the reaction CH3CH2I* → CH3CHI* + H* on Ru(0001) precovered with 1.3 dmpd per nm², 1.59 nm² cell, dmpd: 2,4-dimethylpentadienyl / r²SCAN+rVV10//rev-vdW-DF2 (remark: the same calculation in rev-vdW-DF2 missed its lab check on clean surfaces' barriers; any barrier to entering the layer is left out; only an estimate, as no saddle converged; further bonds break past the saddle) / TS energy vs. gas-phase reactant -0.58 eV
amorphous In-Ga-Zn oxide (In:Ga:Zn = 5:1:3), In atom (neighbours O at 2.04, 2.09, 2.10, 2.15 and 2.15 Å; nearest metal In at 3.08 Å; 2.69 Å from the defect) at an O vacancy with one H 2.3 Å away (charge 0; as H on metal; the missing O was bonded to 3 In and 1 Zn; the metals nearest to the vacant site are In at 1.9 Å, In at 2.0 Å, In at 2.7 Å, Zn at 2.7 Å and In at 3.4 Å) / LAK on r²SCAN geometries (remark: a learned potential made the glass; the structure isn't a minimum in HSE06; this form is never the stable one in HSE06) / site-projected s spin magnetisation (PAW sphere) -0.002 electrons / atomic p spin population (PAW sphere) -0.002 electrons / net spin of d character in the atom's projector augmented-wave sphere 0.001 electrons
interstitial chlorine in amorphous Ga2O3, mean over 4 sites with 2 Ga around the defect's anion / HSE06 hybrid DFT (remark: a learned potential made the glass; not checked against measurements; a lower hop is often missed; one hop doesn't show how mobile it is) / minimum hopping barrier Eb of Cl in charge state -1 2.17 eV
an O vacancy near the interface of amorphous Al2O3 on SnO(001), 6.0 Å into the amorphous Al2O3 from interface 1, total charge 0, reaction: the O vacancy + H2 → 2 H on its cations / HISS (remark: one path at one site in one model; not checked against measurements) / relative energy of the initial state (zero: separated neutral site and H2 gas molecule) 0.32 eV / saddle-point energy relative to the neutral site and H2 at infinite separation 0.79 eV / final-state energy relative to the isolated neutral site and gas-phase H2 -1.40 eV
H-adsorbed rutile SnO2(110), 6.2 H nm⁻², from the bare surface, reaction 1/2 H2(g) → H(surface), surface unit cell of 1.29 nm² / r²SCAN+rVV10 (remark: not checked against measurements; a rebuilt layer, which a real surface needn't reach; electrons probably enter the slab's conduction band, so it's sensitive to the cell and method; sensitive to the slab's thickness) / integral reaction energy at this coverage, averaged from zero coverage -0.67 eV / avg. reaction energy, initial coverage 4.7 nm⁻², final coverage as stated -0.26 eV
Ge at the Σ11 (113)[1-10] symmetric tilt grain boundary in fcc Rh, one solute atom per 0.84 nm² / DFT (PBEsol) (remark: only its sign in r2SCAN was checked against measurements) / Rice-Wang strengthening energy per solute atom (positive = strengthening, negative = embrittling), solute in its most stable site on either fracture surface -1.11 eV
amorphous In-Zn oxide (In:Zn = 1:2), O atom (neighbours Zn at 1.95 Å (which has 4 O), In at 2.08 Å (4 O), In at 2.19 Å (5 O), Zn at 2.29 Å (5 O); 2.65 Å from the defect) at an O vacancy holding one H (charge -1; as H on metal; the missing O was bonded to 3 In and 2 Zn; nearest metals In at 1.8 Å, Zn at 2.1 Å, In at 2.3 Å, In at 2.8 Å and Zn at 2.9 Å) / HSE06 on r²SCAN geometries (remark: such values missed their lab check; a learned potential made the glass; it may ionize in a larger cell; metals trap two of the electrons, and in HSE06 such forms are almost never as stable as charge +1) / ¹⁷O C_Q 4.73 MHz / asymmetry parameter η of the electric field gradient tensor 0.14
substitution equilibrium [Co(H2O)6]³⁺ + Br⁻ ⇄ [CoBr(H2O)5]²⁺ + H2O in aqueous medium / ωB97M-V/C-PCM//B3LYP-D4 with no outer waters (remark: the same calculation in ωB97M-V/SMD missed its lab check; a species may have a lower form) / log₁₀ K_bind (25 °C) 16.3
uncovered (110) face of tantalum, surface Ta atom (bonded to 10 Ta, and to B of the adsorbate; level with the adsorbate-free surface's top heavy atom; Ta-Ta 2.73 to 3.39 Å, Ta-adsorbate B 2.26 Å) beside reacted BCl3 (split into BCl (on Ta) and 2 × Cl (on Ta)), 0.81 nm⁻² coverage / RPBE ΔSCF on r²SCAN+rVV10 geometries (remark: its lab check passed, but had no case like this; other products may be lower) / EB(Ta 4f7/2) (EF = 0, calibrated to one experimental line) 21.64 eV / Ta 4f7/2 binding energy shift relative to the substrate peak 0.08 eV
magnesium oxide (MgO), native oxygen interstitial (O_i), +1 charge state, C_2h symmetry / r2SCAN meta-GGA / O–O bond length at the defect 1.362 Å / total magnetic moment (spin contribution) 1 μ_B
cyclo-[C(CH2CH3)CH2CH2CHCH] on Al-terminated NiAl(100) / RPBE//rev-vdW-DF2 (remark: the same calculation in rev-vdW-DF2 missed its lab check) / formation energy (reference species: CH4(g), H2(g)) 6.60 eV
F-covered Si(110) with one adatom bound to each topmost Si, etch step (*Si)SiF3 + H2O(g) → *SiH + SiF3(OH)(g) (H2O breaking the last Si-Si back bond; once the site has reacted with 2 F2), 1.25 nm² supercell / HSE06-D3(BJ)//r²SCAN+rVV10 with a CCSD(T) cluster correction (remark: r2SCAN+rVV10 missed its lab check on barriers) / activation energy Ea with respect to the adsorbed reactant state 0.98 eV / transition state energy ETS referenced to the free reactants 0.77 eV
the gas-phase ligand exchange MoO2(CH3)Cl + Al(CH3)3 → MoO2(CH3)2 + Al(CH3)2Cl / transition-state theory with Eckart tunneling on PW6B95-D3(BJ)//ωB97X-D3(BJ) (remark: not checked against measurements; part of the path wasn't followed, so the barrier may be higher; overstated, as the saddle lies below the reactants) / log10 of the high-pressure-limit rate constant (cm³ molecule⁻¹ s⁻¹) at 100 °C -9.7 / log10 of the high-pressure-limit rate constant (cm³ molecule⁻¹ s⁻¹) at 200 °C -10.5 / log10 of the high-pressure-limit rate constant (cm³ molecule⁻¹ s⁻¹) at 300 °C -11.3 / log10 of the high-pressure-limit rate constant (cm³ molecule⁻¹ s⁻¹) at 400 °C -11.8
gas-phase dissociative ionization e⁻ + CoCp(NMe3) → CoCp⁺ + NMe3 + 2 e⁻ / r²SCAN-D4//ωB97X-D3(BJ) (remark: not checked against measurements) / thermochemical threshold Eth(0 K) 8.30 eV
amorphous indium gallium zinc oxide with an atomic ratio of In:Ga:Zn = 1:3:6, O atom (neighbours Ga at 1.86 Å (which has 4 O), Ga at 1.89 Å (4 O), In at 2.17 Å (7 O); 3.36 Å from the defect) at an O vacancy (charge +2; the missing O was bonded to 1 Ga and 2 Zn; nearest metals Zn at 2.3 Å, Zn at 2.4 Å, Zn at 2.9 Å, Ga at 3.0 Å and Ga at 3.1 Å) / HSE06 on r²SCAN geometries (remark: such values missed their lab check; a learned potential made the glass; includes a lasting rearrangement of the glass) / ¹⁷O C_Q 4.74 MHz / asymmetry parameter η of the electric field gradient tensor 0.56
single Mg adatom at an A step (with a square microfacet) of Co(0001) / r²SCAN+rVV10 (remark: this method missed its lab check on barriers) / migration barrier along the step bottom, by hopping 0.050 eV / downhill hopping barrier across the step, from the upper edge 0.698 eV / interlayer diffusion barrier by the exchange (push-out) mechanism, from the upper step edge 0.766 eV
an Al vacancy near the interface of pseudomorphic Al0.5Ga0.5N on GaN(0001), 3.5 Å into the Al0.5Ga0.5N from interface 2, the N face, (000-1), of GaN against Al0.5Ga0.5N, at a site bonded to 4 N / HISS (remark: one site in one model; the defect moves or rebonds away from this site; not converged with the cell's size; the same calculation in HSE06 missed its lab check) / trap energy ET − EV for the +4/+3 transition, with respect to the GaN valence band 0.31 eV / trap energy ET − EV for the +3/0 transition, with respect to the GaN valence band 0.94 eV
HfZrO4 in Pc, Al on Zr's site next to Ti on Hf's site, polar orthorhombic phase, Hf and Zr in alternate (001) planes, charge 0, spin 1/2, about C1 symmetry, nucleus: O with 1 Al at 1.98 Å, 1 Zr at 2.03 Å and 1 Hf at 2.14 Å, 2.47 Å from the atom with the most spin / PBEsol on HSE06 geometries (remark: a lower, rearranged state exists) / a_iso(¹⁷O) -13.7 MHz / anisotropic ¹⁷O hyperfine coupling constant b (A∥ = a + 2b) -24.8 MHz / ¹⁷O quadrupole coupling constant -1.77 MHz / Voronoi spin population of the atom 0.159 electrons
cleavage of SiH3Cl* into SiH2Cl* and H* on the (111) face of Ni/Si-terminated NiSi predosed with 1.3 iPr-amd per square nanometre, 1.54 nm² cell, iPr-amd: N,N'-diisopropylacetamidinate / r²SCAN+rVV10//rev-vdW-DF2 (remark: the same calculation in rev-vdW-DF2 missed its lab check on clean surfaces' barriers; getting through the layer probably has a higher barrier; no saddle, as the path falls straight to the products; the top lies below the separated reactants or products) / height of the proposed path's energy maximum above the individually adsorbed products 1.19 eV / energy of the highest point on the proposed path relative to the gas-phase reactant -0.57 eV
α-cristobalite SiO2(101) surface with 4.9 single silanol groups per nm², band of the O-H stretch of OH bonded to Hf (the 3rd highest in wavenumber of 3 such; one mode per cell) at the reacting site before the step Hf-O-H* + SiH(NMe2)3 → Hf-O-SiH(NMe2)2* + HNMe2 (earlier: HfCl4 binds at O-H and loses Cl as HCl, then H2O replaces the grafted group's Cl with OH, releasing HCl (three times)), 1.6 nm² supercell / r²SCAN+rVV10 (remark: such values missed their lab check in r2SCAN+rVV10) / band position (harmonic approximation) 3807 cm-1 / anharmonic vibrational frequency in the Morse approximation 3623 cm-1 / harmonic vibrational frequency upon H-to-D isotopic substitution 2771 cm-1
silicon on the hafnium site near the interface of a-HfO2 on a-In3GaZn2O8, site in the amorphous HfO2 film, 6.2 Å off interface 1, CN = 6 (O) / HSE06 hybrid DFT (remark: one site in one model; shallow levels aren't counted) / charge state stable throughout the band gap of amorphous In3GaZn2O8 0.00 e
titanium nitride (TiN) in Fm-3m, vacancy-assisted gallium migration, on the N sublattice, in a pair with one N vacancy / r2SCAN meta-GGA / QTAIM (Bader) net atomic charge of Ga at the saddle point -0.59 e / μ(Ga) at the transition state 0 μ_B / relaxation volume at the saddle point 17.9 Å^3 / d_min(Ga-N) at the TS 1.88 Å / d_min(Ga-Ti) at the TS 2.32 Å
clean (100) facet of the cubic polymorph of TaN (distorted structure), Si atom (bonded to 3 H and N) of intact adsorbed trisilylamine, 0.65 nm⁻² coverage / RPBE ΔSCF on r²SCAN+rVV10 geometries (remark: its lab check passed, but had no case like this; the thin slab distorts; the surface is metastable, as it has a lower form; the slab is probably too thin, so it may be 0.4 eV off; at best metastable, as a reacted form is lower; a bond of the surface opens) / EB(Si 2p3/2) (EF = 0, calibrated to one experimental line) 101.57 eV
Ga7AlAs8 in F-43m, silver in an interstitial position (Ag_i), ordered alloy, elemental reference states for all atomic chemical potentials / rev-vdW-DF2 with HSE06 band edges (remark: a lower state may be missing; not checked against measurements) / E_form (EF at midgap) 2.04 eV / favoured charge state with the Fermi energy at the middle of the band gap 1 e